Calculated properties

Task: estimate the r2SCAN+rVV10 result for the reaction [C5H14NSi]* + HfCl4 → Cl* + [C5H14NSi]HfCl3* at a full inhibitor layer of (dimethylamino)trimethylsilane (bound by SiMe3(NMe2) → SiC5H14N* + ½ H2; 2.0 per nm²) on clean (110) facet of W (1.48 nm² supercell).
Answer: Bader charge of the reacting W atom at the transition state 0.11 e, Bader charge of the reacting N atom at the transition state -1.54 e, Bader charge of the reacting Hf atom at the transition state 1.93 e and Bader charge of the reacting Cl atom at the transition state -0.64 e